{"formula": "adsorbed Cu monomer on Co(0001) with a quarter monolayer of Cu alloyed into the top layer", "xc": "transition-state theory on r2SCAN+rVV10 with RPBE's prefactor", "remark": "not checked against measurements; the added element's arrangement is assumed", "single-path hopping rate in the most favourable direction at 25 °C [s⁻¹]": 4.8e+08, "single-path hopping rate in the most favourable direction at 100 °C [s⁻¹]": 2.5e+09, "single-path hopping rate in the most favourable direction at 250 °C [s⁻¹]": 1.6e+10, "single-path hopping rate in the most favourable direction at 400 °C [s⁻¹]": 4.4e+10}